When Pb2YSbO6 (C2/c) is calculated with r²SCAN+rVV10, the compression modulus is 126 GPa.
We ran r²SCAN+U on Cu4MnTe4 (I-42m) and found that its compression modulus is 56 GPa.